Computed values

Heusler TiCo2Al in Fm-3m, +1% uniaxial strain along [110] by GGA-PBEsol -> magnetic moment per atom 0.24 μ_B/atom [lab value: unstrained TiCo2Al (L2_1 Heusler, Fm-3m): saturation moment per atom = 0.185 μB]